F5 Rb2 Ti1 in Immm, No. 71; r2SCAN+U; electron density-of-states effective mass: 16 m_e; conduction-band effective DOS at 300 K: 1.6e+21 cm^-3; ΔE to next CB (same spin): 0.10 eV; density of states effective mass of holes: 31 m_e; Nv at 300 K: 4.3e+21 cm^-3
Zr6PdIn in I4/mmm; r2SCAN; plasma frequency: 2.83 eV; root-mean-square Fermi velocity: 3.03 ×10⁵ m/s; interconnect figure of merit ρλ: 20.4 ×10⁻¹⁶ Ω m²; lowest Drude plasma frequency: 2.06 eV; maximum plasma frequency: 3.14 eV; product of bulk resistivity and mean free path (ρ0λ) along the optimal axis: 16.6 ×10⁻¹⁶ Ω m²
Fe2HfSn in Fm-3m; r2SCAN; logarithmic derivative of the magnetic moment with respect to volume: 1.61; bulk modulus: 130 GPa
Al1 Pd4 Pt4 in I4/mmm, No. 139; r2SCAN; E_form: -0.32 eV atom⁻¹
Cs2Na2TiTe4 in C222; r2SCAN+rVV10; conduction-band effective mass along a: 2.9 m_e; electron effective mass along [001]: 5.6 m_e; electron effective mass along the b axis: 19 m_e
Ba2 Ga4 In1 Pd3 in P-4m2, No. 115; r2SCAN; modulus of elasticity in shear: 13.4 GPa; Young's modulus: 37.8 GPa; Poisson's ratio ν: 0.41; theoretical density: 7.36 g/cm³; bulk modulus: 68.7 GPa; AU: 6.3
Nb5W4Al in P4/mmm; r2SCAN; Nb 4d projected DOS at the Fermi level (states/eV per Nb atom): 0.35; W 5d projected DOS at the Fermi level (states/eV per W atom): 0.41; Al 3p projected DOS at the Fermi level (states/eV per Al atom): 0.14
Al1 Au8 Sc2 in Immm, No. 71; r2SCAN; electronic density of states N(EF) with SO coupling: 0.28 per eV per atom